DFT results

formula & symmetry & system & measured & theory & remark & result \\
\hline
AsAl$_{3}$N$_{3}$Sb & Cm & using the InAl$_{3}$N$_{3}$Sb cell parameters & - & r2SCAN-L & - & DOS within ~0.2 eV of E$_{F}$ 0.106 states/eV per atom \\
1T-TaS$_{2}$ & - & - & - & rVV10 & - & DOS within ~0.2 eV of E$_{F}$ 0.522 states/eV per atom; mean magnitude of the group velocity on the Fermi surface 5.119 10⁵ m/s \\
La2AgSi & Fm-3m & - & - & HSE06 & - & DOS within ~0.2 eV of E$_{F}$ 0.681 states/eV per atom; mean magnitude of the group velocity on the Fermi surface 3.038 10⁵ m/s; Poisson's ratio (Voigt–Reuss–Hill average) 0.315; longitudinal wave velocity of the polycrystalline aggregate 3.858 km s⁻¹; shear sound speed (polycrystalline) 2.006 km s⁻¹; elastic-constant Debye temperature T$_{D}$ 223.8 K \\
CrS & P6$_{3}$/mmc & - & CrS (C2/c): ordered moment = 3.4 μB (for Cr, 77 K) & HSE06 & not the ground state & DOS within ~0.2 eV of E$_{F}$ 0.272 states/eV per atom; electron spin polarization in an energy window around E$_{F}$ 99.99 %; maximum atom-resolved spin moment 3.807 μB \\